Relaxed structures from a DFT study of Si on C's site near the interface of SiO2 on the polar faces of 4H-SiC (model 3)

They can include metastable forms and reference structures, such as a clean host or a free molecule. Learned potentials proposed many of the starting structures, and made any amorphous part.

A periodic cell (C90H8O62Si120, charge +2), relaxed in r2SCAN:
280
Lattice="11.0972 0 0 -0.4268 11.089 0 -0.2774 0.1456 26.3739" pbc="T T T"
C 3.312 7.452 0.523
C 8.056 0.772 0.648
C 4.153 4.477 0.563
C 5.529 9.63 0.642
C 0.063 0.042 0.713
C 5.055 1.509 0.673
C 1.983 2.18 0.712
C 10.151 2.995 0.708
C 7.159 3.743 0.653
C 1.177 5.205 0.713
C 6.341 6.685 0.716
C 0.349 8.152 0.73
C 9.321 5.946 0.77
C 8.518 8.963 0.781
C 2.441 10.4 0.794
Si 9.792 1.247 1.245
Si 3.744 2.74 1.192
Si 2.897 5.714 1.206
Si 5.043 7.917 1.239
Si 4.215 10.868 1.241
Si 6.764 2.01 1.28
Si 0.745 3.484 1.303
Si 8.868 4.223 1.294
Si 5.875 4.96 1.262
Si -0.083 6.439 1.327
Si 8.049 7.182 1.302
Si 2.066 8.627 1.253
Si 10.24 9.429 1.329
Si 7.19 10.171 1.335
Si 1.651 0.539 1.567
C 3.745 2.745 3.135
C 2.919 5.701 3.13
C 5.042 7.91 3.148
C 2.089 8.619 3.143
C 9.751 1.258 3.187
C 6.747 2.002 3.181
C 0.768 3.482 3.205
C 8.878 4.22 3.199
C 5.884 4.959 3.162
C -0.072 6.447 3.231
C 8.034 7.196 3.199
C 10.177 9.399 3.233
C 7.184 10.145 3.216
C 4.187 10.868 3.178
C 1.639 0.536 3.374
Si 0.813 9.836 3.695
Si 6.318 0.28 3.821
Si 8.458 2.493 3.817
Si 5.46 3.24 3.79
Si 2.48 3.982 3.789
Si 10.587 4.723 3.834
Si 7.594 5.455 3.808
Si 4.614 6.188 3.784
Si 1.656 6.916 3.782
Si 6.745 8.415 3.809
Si 3.775 9.128 3.771
Si 8.893 10.638 3.849
Si 3.369 1.043 3.858
Si 0.327 1.781 3.886
Si 9.733 7.674 3.85
C 6.275 0.264 5.722
C 8.451 2.5 5.722
C 5.47 3.256 5.7
C 2.474 4.002 5.708
C 10.604 4.771 5.736
C 7.582 5.452 5.715
C 4.619 6.188 5.699
C 1.733 7.034 5.713
C 6.723 8.418 5.718
C 3.667 9.051 5.705
C 3.38 1.101 5.754
C 0.325 1.817 5.777
C 9.67 7.646 5.753
C 8.847 10.644 5.756
Si 0.96 9.719 5.967
C 2.343 8.384 6.153
Si 6.729 2.01 6.338
Si 8.878 4.242 6.346
Si 5.892 4.962 6.333
Si 2.939 5.694 6.342
Si 5.046 7.888 6.34
Si 9.721 1.28 6.386
Si 3.784 2.807 6.36
Si 0.764 3.548 6.381
Si -0.077 6.501 6.379
Si 7.98 7.159 6.36
Si 7.128 10.143 6.365
Si 4.14 10.877 6.372
Si 1.694 0.761 6.498
Si 9.946 9.327 6.507
Si 1.957 8.749 7.955
C 6.725 2.04 8.222
C 3.73 2.793 8.25
C 8.852 4.245 8.229
C 5.855 4.995 8.227
C 2.871 5.708 8.243
C 5.024 7.946 8.237
C 9.703 1.294 8.261
C 0.743 3.561 8.275
C -0.156 6.448 8.273
C 7.993 7.207 8.252
C 7.111 10.157 8.258
C 4.192 10.962 8.255
C 1.574 0.699 8.372
C 10.005 9.445 8.38
Si 7.152 3.758 8.839
Si 7.993 0.797 8.874
Si 5.027 1.585 8.879
Si 10.132 3.019 8.887
Si 4.164 4.477 8.9
Si 1.146 5.263 8.931
Si 9.254 5.956 8.891
Si 6.32 6.702 8.882
Si 5.421 9.691 8.9
Si 10.957 0.089 8.969
Si 2.023 2.382 8.978
Si 3.458 7.291 8.976
Si 0.087 8.141 9.017
Si 8.345 8.93 8.981
Si 2.502 10.651 8.97
C 7.981 0.786 10.746
C 7.14 3.772 10.701
C 4.975 1.562 10.761
C 10.128 3.012 10.765
C 4.125 4.514 10.785
C 1.149 5.271 10.825
C 9.289 6 10.777
C 6.292 6.733 10.752
C 3.278 7.452 10.829
C 5.412 9.675 10.778
C 2.435 10.453 10.833
C 10.958 0.086 10.869
C 2.027 2.338 10.868
C 0.285 8.223 10.898
C 8.404 8.918 10.877
Si 6.703 2.043 11.306
Si 8.854 4.261 11.332
Si 5.855 5.002 11.328
Si 0.709 3.545 11.45
Si 5.014 7.95 11.416
Si 7.12 10.164 11.425
Si 4.156 10.925 11.424
Si 1.575 0.603 11.476
Si 9.64 1.316 11.457
Si 3.745 2.807 11.504
Si 2.841 5.709 11.503
Si -0.123 6.488 11.507
Si 7.995 7.173 11.475
Si 2.013 8.733 11.489
Si 10.104 9.465 11.56
C 6.691 2.023 13.111
C 8.876 4.277 13.147
C 5.833 5.011 13.137
C 1.58 0.622 13.347
C 0.679 3.548 13.318
C 4.998 7.906 13.275
C 7.107 10.137 13.289
C 4.166 10.914 13.292
C 9.585 1.325 13.377
C 2.841 5.703 13.442
C -0.092 6.507 13.416
C 7.998 7.13 13.392
C 2.053 8.751 13.415
C 3.772 2.811 13.467
C 10.124 9.485 13.506
Si 6.296 0.363 13.805
Si 3.336 1.054 13.946
Si 0.21 1.825 13.879
Si 8.256 2.68 13.888
Si 5.625 3.327 13.917
Si 10.477 4.777 13.921
Si 7.51 5.286 13.91
Si 4.609 6.161 13.886
Si 6.711 8.378 13.876
Si 3.825 9.191 13.979
Si 8.747 10.687 14.034
Si 2.362 3.938 14.069
Si 1.63 7.027 14.05
Si 9.686 7.707 14.053
Si 0.781 10.022 14.089
C 7.136 3.754 15.131
O 6.418 0.588 15.413
O 0.065 1.898 15.487
O 10.143 4.817 15.537
O 4.831 5.954 15.489
H 9.671 7.675 15.534
O 6.658 8.267 15.494
O 3.404 0.869 15.561
O 4.191 9.175 15.602
O 2.034 3.655 15.692
O 1.796 7.25 15.67
O 1.001 10.264 15.725
O 8.421 10.69 15.658
H 7.141 3.749 16.216
Si 5.501 8.768 16.522
Si 7.075 11.124 16.484
Si 2.386 0.184 16.62
Si 1 2.671 16.557
Si 10.476 4.902 17.121
Si 4.673 6.054 17.094
Si 1.846 6.779 17.227
O 6.255 9.973 17.299
O 1.689 1.462 17.359
O 0.533 5.939 17.433
O 7.892 1.228 17.472
O 0.006 3.47 17.545
O 3.133 5.852 17.478
O 5.143 7.553 17.521
O 5.492 4.884 17.817
O 2.718 10.533 17.818
O 9.293 5.499 18.048
O 1.828 7.861 18.421
Si 7.595 1.69 18.973
O 7.032 3.201 19.015
Si 5.717 4.117 19.224
O 10.506 7.652 19.428
Si 2.588 10.528 19.436
Si 9.623 6.274 19.466
O 4.463 3.18 19.637
O 6.532 0.693 19.696
Si 0.906 8.223 19.721
O 8.998 1.63 19.777
O 1.162 9.831 19.848
O 3.844 9.611 19.911
O 3.082 0.933 20.067
O 8.184 6.679 20.051
O 5.976 5.227 20.367
O 10.436 5.169 20.35
O 5.894 7.883 20.506
Si 3.857 2.175 20.767
Si 6.771 6.562 20.808
Si 4.786 8.937 21.037
O 1.36 7.609 21.161
Si 6.287 0.603 21.31
Si 9.062 1.694 21.383
O 5.043 1.556 21.686
O 2.913 3.025 21.759
O 9.419 3.187 21.842
Si 10.363 4.492 21.815
O 5.578 10.163 21.764
O 10.149 0.66 21.975
O 7.625 1.218 21.992
O 3.824 8.116 22.037
O 2.812 5.677 22.064
Si 2.483 7.252 22.266
O 7.097 6.408 22.395
O 0.695 4.144 22.456
Si 2.298 4.242 22.608
O 9.646 5.571 22.761
O 8.772 9.62 23.225
Si 8.266 6.004 23.422
Si 9.531 11.044 23.402
O 2.042 7.556 23.84
O -0.094 11.003 24.074
O 2.718 4.186 24.195
O 8.694 7.271 24.32
Si 8.085 8.734 24.387
O 9.075 0.799 24.457
O 7.783 4.923 24.501
O 6.478 8.616 24.495
O 7.212 2.424 24.642
O 5.303 4.075 24.584
O 5.981 11.107 24.647
O 4.147 6.382 24.713
O 3.984 9.1 24.656
Si 3.219 7.698 24.986
Si 3.952 4.8 25.059
Si 5.409 9.671 25.148
Si 7.632 0.977 25.158
Si 6.789 3.86 25.165
Si 0.847 0.392 25.511
O 1.379 1.969 25.673
O 1.779 10.562 25.746
O 8.555 9.44 25.766
H 4.79 1.636 25.947
H 9.901 3.163 25.982
H 0.836 5.34 25.988
H 6.09 6.824 25.994
H 0.043 8.285 26.005
H 9.078 6.104 26.054

A periodic cell (C90H8O62Si120, charge +3, net moment 1 μB), relaxed in r2SCAN:
280
Lattice="11.0972 0 0 -0.4268 11.089 0 -0.2774 0.1456 26.3739" pbc="T T T"
C 3.311 7.46 0.518
C 8.052 0.77 0.645
C 7.161 3.744 0.648
C 4.156 4.483 0.558
C 5.527 9.632 0.639
C 0.054 0.037 0.707
C 5.057 1.514 0.665
C 1.995 2.157 0.684
C 10.152 2.989 0.703
C 1.183 5.195 0.706
C 6.339 6.686 0.711
C 0.346 8.151 0.718
C 9.322 5.944 0.764
C 8.512 8.961 0.769
C 2.443 10.418 0.769
Si 9.776 1.246 1.25
Si 3.755 2.753 1.191
Si 2.9 5.718 1.207
Si 5.042 7.92 1.239
Si 4.224 10.874 1.242
Si 6.765 2.015 1.278
Si 0.732 3.488 1.312
Si 8.864 4.225 1.294
Si 5.878 4.963 1.26
Si -0.087 6.435 1.326
Si 8.045 7.182 1.298
Si 2.055 8.619 1.254
Si 10.225 9.419 1.331
Si 7.187 10.17 1.333
Si 1.621 0.532 1.581
C 3.742 2.746 3.128
C 2.918 5.704 3.127
C 5.04 7.912 3.145
C 2.087 8.627 3.132
C 9.75 1.257 3.184
C 6.746 2.003 3.177
C 0.77 3.478 3.2
C 8.879 4.22 3.196
C 5.884 4.96 3.158
C -0.071 6.448 3.225
C 8.033 7.196 3.194
C 10.174 9.399 3.224
C 7.182 10.145 3.213
C 4.184 10.871 3.173
C 1.634 0.536 3.374
Si 0.806 9.832 3.706
Si 6.317 0.281 3.821
Si 8.455 2.494 3.819
Si 5.461 3.242 3.789
Si 2.482 3.986 3.791
Si 10.585 4.725 3.835
Si 7.593 5.456 3.809
Si 4.615 6.191 3.785
Si 1.656 6.919 3.782
Si 9.729 7.673 3.849
Si 6.743 8.415 3.809
Si 3.774 9.13 3.771
Si 8.889 10.636 3.849
Si 3.368 1.045 3.857
Si 0.322 1.78 3.892
C 6.275 0.264 5.719
C 8.451 2.5 5.72
C 5.469 3.257 5.697
C 2.474 4.003 5.705
C 10.605 4.77 5.733
C 7.583 5.452 5.712
C 4.618 6.19 5.697
C 1.733 7.037 5.709
C 9.671 7.646 5.749
C 6.723 8.418 5.715
C 3.665 9.054 5.702
C 3.379 1.101 5.751
C 0.324 1.818 5.777
C 8.847 10.644 5.753
Si 0.959 9.72 5.964
C 2.348 8.381 6.165
Si 6.728 2.01 6.338
Si 8.878 4.242 6.346
Si 5.891 4.963 6.333
Si 2.939 5.695 6.343
Si 5.045 7.889 6.34
Si 9.72 1.28 6.388
Si 3.784 2.807 6.36
Si 0.764 3.548 6.383
Si -0.077 6.502 6.379
Si 7.98 7.159 6.36
Si 7.127 10.143 6.365
Si 4.14 10.878 6.372
Si 1.693 0.76 6.499
Si 9.946 9.329 6.507
Si 1.961 8.747 7.956
C 6.726 2.04 8.22
C 3.73 2.794 8.248
C 8.853 4.245 8.228
C 5.855 4.995 8.225
C 2.87 5.71 8.241
C 5.023 7.948 8.236
C 9.704 1.293 8.261
C 0.744 3.56 8.274
C -0.155 6.447 8.271
C 7.994 7.208 8.25
C 7.114 10.157 8.256
C 4.193 10.963 8.254
C 1.576 0.696 8.371
C 10.01 9.444 8.379
Si 7.153 3.757 8.839
Si 7.994 0.797 8.875
Si 5.029 1.585 8.879
Si 10.133 3.018 8.887
Si 4.166 4.476 8.902
Si 1.146 5.261 8.933
Si 9.255 5.956 8.891
Si 6.322 6.7 8.883
Si 5.423 9.691 8.901
Si 10.959 0.088 8.971
Si 2.025 2.381 8.979
Si 3.467 7.282 8.985
Si 0.089 8.138 9.021
Si 8.347 8.929 8.982
Si 2.506 10.651 8.974
C 7.981 0.786 10.745
C 7.14 3.773 10.699
C 4.976 1.562 10.761
C 10.129 3.012 10.764
C 4.126 4.514 10.785
C 1.149 5.27 10.825
C 9.29 6 10.777
C 6.293 6.733 10.752
C 3.279 7.452 10.83
C 5.413 9.675 10.777
C 2.436 10.453 10.834
C 10.959 0.085 10.869
C 2.028 2.338 10.868
C 0.287 8.223 10.899
C 8.405 8.918 10.877
Si 6.704 2.043 11.307
Si 8.853 4.261 11.333
Si 5.856 5.002 11.33
Si 5.016 7.951 11.419
Si 7.121 10.165 11.427
Si 4.157 10.926 11.427
Si 1.575 0.603 11.48
Si 9.64 1.316 11.46
Si 3.745 2.807 11.507
Si 0.709 3.546 11.452
Si 2.84 5.708 11.507
Si -0.122 6.488 11.512
Si 7.995 7.173 11.477
Si 2.013 8.734 11.494
Si 10.104 9.466 11.564
C 6.692 2.022 13.111
C 8.878 4.275 13.147
C 5.835 5.01 13.138
C 1.581 0.622 13.348
C 0.68 3.547 13.319
C 4.999 7.905 13.276
C 7.109 10.135 13.289
C 4.168 10.914 13.293
C 9.587 1.323 13.378
C 2.842 5.701 13.442
C -0.09 6.507 13.418
C 8.001 7.128 13.393
C 2.055 8.751 13.414
C 3.774 2.81 13.468
C 10.126 9.485 13.507
Si 6.296 0.363 13.81
Si 0.21 1.826 13.885
Si 8.254 2.681 13.894
Si 5.625 3.327 13.922
Si 10.477 4.778 13.928
Si 7.509 5.286 13.915
Si 4.609 6.16 13.891
Si 6.711 8.377 13.881
Si 3.337 1.054 13.951
Si 3.826 9.191 13.983
Si 8.746 10.686 14.039
Si 2.362 3.938 14.074
Si 1.632 7.029 14.055
Si 9.687 7.707 14.06
Si 0.782 10.023 14.095
C 7.136 3.754 15.134
O 6.424 0.59 15.415
O 0.065 1.901 15.49
O 10.134 4.811 15.537
O 4.832 5.95 15.49
H 9.671 7.675 15.539
O 6.657 8.264 15.497
O 3.406 0.868 15.563
O 4.194 9.177 15.602
O 2.035 3.655 15.692
O 1.805 7.258 15.67
O 1.002 10.265 15.727
O 8.422 10.686 15.659
H 7.142 3.751 16.219
Si 5.501 8.766 16.527
Si 7.078 11.123 16.491
Si 2.388 0.184 16.627
Si 1.001 2.672 16.563
Si 10.473 4.904 17.123
Si 4.669 6.051 17.097
Si 1.845 6.781 17.227
O 6.255 9.972 17.3
O 1.691 1.463 17.361
O 0.523 5.951 17.414
O 7.899 1.227 17.474
O 0.01 3.475 17.548
O 3.127 5.847 17.475
O 5.137 7.552 17.522
O 5.491 4.883 17.818
O 2.719 10.531 17.821
O 9.29 5.496 18.051
O 1.829 7.859 18.424
Si 7.598 1.693 18.974
O 7.03 3.201 19.012
Si 5.714 4.114 19.225
O 10.504 7.65 19.427
Si 2.589 10.525 19.441
Si 9.621 6.274 19.467
O 4.461 3.177 19.636
O 6.542 0.69 19.7
Si 0.903 8.223 19.72
O 9.001 1.642 19.78
O 3.845 9.607 19.914
O 1.162 9.83 19.851
O 3.085 0.928 20.074
O 8.184 6.675 20.057
O 5.972 5.223 20.369
O 10.437 5.167 20.35
O 5.892 7.879 20.517
Si 3.862 2.172 20.768
Si 6.768 6.556 20.809
Si 4.786 8.936 21.041
O 1.355 7.605 21.161
Si 6.292 0.601 21.311
Si 9.063 1.703 21.384
O 5.051 1.558 21.688
O 2.92 3.021 21.766
Si 10.366 4.494 21.815
O 5.578 10.162 21.77
O 9.415 3.193 21.857
O 10.156 0.67 21.976
O 7.632 1.21 21.999
O 3.82 8.121 22.047
O 2.816 5.678 22.071
Si 2.48 7.253 22.261
O 7.098 6.398 22.398
O 0.698 4.139 22.457
Si 2.3 4.241 22.602
O 9.661 5.58 22.765
O 8.755 9.622 23.217
Si 8.274 6.001 23.417
Si 9.519 11.041 23.389
O 2.036 7.556 23.841
O -0.103 10.982 24.073
O 2.718 4.186 24.197
O 8.688 7.271 24.323
Si 8.074 8.73 24.378
O 9.084 0.798 24.464
O 7.804 4.917 24.502
O 6.467 8.611 24.495
O 7.211 2.422 24.642
O 5.31 4.084 24.58
O 5.982 11.107 24.645
O 4.152 6.388 24.713
O 3.97 9.113 24.662
Si 3.956 4.805 25.047
Si 3.218 7.699 24.974
Si 7.634 0.976 25.15
Si 5.404 9.673 25.139
Si 6.797 3.864 25.155
Si 0.81 0.38 25.508
O 1.411 1.952 25.684
O 8.548 9.44 25.757
O 1.797 10.616 25.752
H 4.795 1.64 25.939
H 9.899 3.161 25.977
H 0.841 5.33 25.98
H 9.075 6.104 26.047
H 6.088 6.826 25.989
H 0.034 8.281 25.993

A periodic cell (C90H8O62Si120, charge +4), relaxed in r2SCAN:
280
Lattice="11.0972 0 0 -0.4268 11.089 0 -0.2774 0.1456 26.3739" pbc="T T T"
C 3.313 7.461 0.521
C 8.052 0.771 0.642
C 7.162 3.745 0.646
C 4.156 4.484 0.556
C 5.527 9.633 0.638
C 0.057 0.038 0.706
C 5.054 1.514 0.661
C 1.988 2.158 0.683
C 10.154 2.991 0.7
C 1.183 5.2 0.704
C 6.34 6.687 0.709
C 0.348 8.153 0.72
C 9.323 5.946 0.761
C 8.514 8.961 0.765
C 2.445 10.413 0.769
Si 9.775 1.248 1.245
Si 3.751 2.756 1.187
Si 2.901 5.722 1.206
Si 5.041 7.922 1.236
Si 4.221 10.876 1.239
Si 6.763 2.017 1.273
Si 0.733 3.496 1.309
Si 8.862 4.228 1.29
Si 5.876 4.964 1.258
Si -0.087 6.44 1.323
Si 8.043 7.183 1.296
Si 2.055 8.624 1.254
Si 10.226 9.424 1.326
Si 7.183 10.173 1.329
Si 1.624 0.536 1.575
C 3.741 2.745 3.125
C 2.92 5.702 3.127
C 5.043 7.91 3.145
C 2.088 8.622 3.139
C 9.75 1.257 3.183
C 6.746 2.002 3.175
C 0.771 3.479 3.199
C 8.879 4.22 3.194
C 5.885 4.959 3.157
C -0.07 6.447 3.224
C 8.034 7.196 3.192
C 10.174 9.397 3.228
C 7.183 10.144 3.211
C 4.185 10.87 3.174
C 1.636 0.532 3.376
Si 0.805 9.832 3.694
Si 6.317 0.281 3.817
Si 8.454 2.495 3.815
Si 5.46 3.242 3.787
Si 2.482 3.985 3.79
Si 10.584 4.726 3.832
Si 7.593 5.456 3.807
Si 4.616 6.19 3.784
Si 1.657 6.915 3.78
Si 9.729 7.672 3.848
Si 6.744 8.415 3.807
Si 3.777 9.129 3.767
Si 8.887 10.638 3.846
Si 3.37 1.044 3.855
Si 0.321 1.782 3.887
C 6.276 0.264 5.718
C 8.451 2.501 5.718
C 5.469 3.256 5.696
C 2.474 4.002 5.705
C 10.605 4.77 5.731
C 7.583 5.452 5.711
C 4.62 6.187 5.697
C 1.736 7.033 5.711
C 9.673 7.646 5.749
C 6.725 8.417 5.715
C 3.668 9.05 5.704
C 3.379 1.1 5.75
C 0.324 1.818 5.775
C 8.847 10.645 5.752
Si 0.962 9.718 5.973
C 2.343 8.386 6.143
Si 6.729 2.01 6.335
Si 8.879 4.241 6.344
Si 5.893 4.961 6.332
Si 2.942 5.693 6.342
Si 5.048 7.886 6.338
Si 9.718 1.282 6.385
Si 3.786 2.807 6.359
Si 0.766 3.55 6.381
Si -0.075 6.5 6.378
Si 7.98 7.158 6.359
Si 7.125 10.142 6.364
Si 4.141 10.877 6.369
Si 1.693 0.766 6.497
Si 9.939 9.328 6.504
Si 1.96 8.747 7.954
C 6.726 2.039 8.219
C 3.73 2.793 8.248
C 8.854 4.245 8.227
C 5.857 4.993 8.225
C 2.872 5.707 8.241
C 5.026 7.945 8.235
C 9.703 1.294 8.26
C 0.744 3.562 8.273
C -0.153 6.448 8.27
C 7.996 7.207 8.25
C 7.112 10.157 8.256
C 4.192 10.96 8.252
C 1.574 0.698 8.37
C 10.008 9.446 8.377
Si 7.154 3.756 8.836
Si 7.993 0.795 8.872
Si 5.029 1.583 8.877
Si 10.133 3.019 8.885
Si 4.168 4.476 8.9
Si 1.15 5.263 8.932
Si 9.257 5.956 8.89
Si 6.323 6.699 8.881
Si 5.421 9.688 8.899
Si 10.958 0.09 8.969
Si 2.026 2.384 8.977
Si 3.465 7.285 8.978
Si 0.088 8.141 9.019
Si 8.344 8.928 8.979
Si 2.503 10.653 8.971
C 7.982 0.784 10.744
C 7.141 3.772 10.698
C 4.976 1.561 10.76
C 10.13 3.011 10.764
C 4.127 4.513 10.785
C 1.15 5.271 10.824
C 9.292 5.999 10.778
C 6.294 6.732 10.752
C 3.278 7.452 10.828
C 5.412 9.672 10.776
C 2.435 10.454 10.831
C 10.96 0.085 10.868
C 2.029 2.338 10.866
C 0.287 8.224 10.898
C 8.407 8.916 10.876
Si 6.705 2.044 11.306
Si 8.852 4.262 11.332
Si 5.856 5.002 11.329
Si 5.014 7.949 11.418
Si 7.118 10.165 11.426
Si 4.157 10.925 11.426
Si 1.574 0.604 11.481
Si 9.639 1.316 11.46
Si 3.746 2.808 11.507
Si 0.708 3.548 11.452
Si 2.842 5.709 11.507
Si -0.121 6.488 11.514
Si 7.994 7.172 11.478
Si 2.015 8.733 11.493
Si 10.104 9.466 11.565
C 6.695 2.017 13.111
C 8.882 4.269 13.146
C 5.839 5.006 13.138
C 1.582 0.621 13.348
C 0.682 3.546 13.316
C 5.001 7.899 13.276
C 7.111 10.128 13.288
C 4.169 10.91 13.291
C 9.588 1.319 13.377
C 2.844 5.698 13.442
C -0.085 6.506 13.422
C 8.006 7.122 13.396
C 2.057 8.752 13.41
C 3.779 2.807 13.467
C 10.128 9.483 13.507
Si 6.294 0.36 13.817
Si 0.209 1.829 13.893
Si 8.249 2.686 13.905
Si 5.624 3.328 13.929
Si 10.475 4.78 13.938
Si 7.507 5.286 13.925
Si 4.608 6.159 13.9
Si 6.707 8.373 13.889
Si 3.335 1.053 13.958
Si 3.825 9.19 13.988
Si 8.743 10.685 14.047
Si 2.362 3.941 14.081
Si 1.637 7.034 14.062
Si 9.687 7.708 14.07
Si 0.783 10.024 14.101
C 7.135 3.754 15.14
O 6.429 0.59 15.416
O 0.061 1.908 15.495
O 10.116 4.798 15.538
O 4.836 5.94 15.493
H 9.671 7.676 15.549
O 6.656 8.255 15.501
O 3.409 0.863 15.566
O 4.199 9.18 15.6
O 2.037 3.652 15.691
O 1.827 7.274 15.668
O 1.004 10.266 15.727
O 8.421 10.682 15.662
H 7.139 3.749 16.225
Si 5.5 8.761 16.535
Si 7.079 11.122 16.501
Si 2.391 0.181 16.636
Si 1.002 2.674 16.571
Si 10.466 4.907 17.127
Si 4.663 6.043 17.105
Si 1.846 6.785 17.228
O 6.256 9.968 17.302
O 1.692 1.462 17.361
O 0.51 5.971 17.371
O 7.901 1.229 17.476
O 3.119 5.836 17.465
O 5.125 7.547 17.522
O 0.019 3.486 17.552
O 5.488 4.878 17.821
O 2.721 10.526 17.825
O 9.286 5.497 18.054
O 1.831 7.851 18.43
Si 7.599 1.694 18.979
O 7.029 3.2 19.009
Si 5.713 4.11 19.232
O 10.503 7.646 19.424
Si 2.588 10.523 19.448
Si 9.616 6.273 19.474
O 4.459 3.173 19.638
O 6.545 0.687 19.701
Si 0.9 8.221 19.724
O 9.003 1.647 19.781
O 1.159 9.827 19.848
O 3.843 9.604 19.918
O 3.082 0.927 20.074
O 8.18 6.675 20.061
O 10.435 5.164 20.349
O 5.971 5.22 20.375
O 5.886 7.874 20.518
Si 3.861 2.169 20.772
Si 6.764 6.555 20.814
Si 4.784 8.934 21.046
O 1.351 7.604 21.164
Si 6.293 0.597 21.313
Si 9.063 1.705 21.386
O 5.051 1.554 21.688
O 2.921 3.019 21.77
Si 10.365 4.493 21.816
O 5.579 10.159 21.774
O 9.411 3.195 21.863
O 10.159 0.673 21.976
O 7.634 1.207 22.001
O 2.816 5.678 22.074
O 3.817 8.123 22.054
Si 2.477 7.252 22.261
O 7.096 6.401 22.404
O 0.696 4.139 22.459
Si 2.298 4.24 22.602
O 9.662 5.584 22.764
O 8.756 9.623 23.217
Si 8.277 6.004 23.416
Si 9.522 11.041 23.385
O 2.032 7.555 23.845
O -0.1 10.982 24.071
O 2.716 4.188 24.199
O 8.69 7.271 24.328
Si 8.077 8.73 24.375
O 9.087 0.793 24.468
O 7.808 4.923 24.507
O 6.47 8.615 24.502
O 7.215 2.426 24.64
O 5.311 4.086 24.58
O 5.979 11.112 24.645
O 4.154 6.393 24.72
O 3.967 9.118 24.664
Si 3.955 4.808 25.04
Si 3.217 7.703 24.969
Si 7.635 0.978 25.141
Si 6.798 3.867 25.148
Si 5.402 9.677 25.134
Si 0.816 0.386 25.5
O 1.39 1.965 25.683
O 8.555 9.437 25.761
O 1.801 10.625 25.751
H 4.79 1.641 25.935
H 9.903 3.163 25.975
H 0.843 5.336 25.979
H 9.074 6.11 26.045
H 6.088 6.828 25.987
H 0.036 8.292 25.994
